Simulation summary

With OFR2, we obtain for Ba4Hf3O10 [I4/mmm] (at 2 GPa) an atomic volume of 14.9 Å³/atom.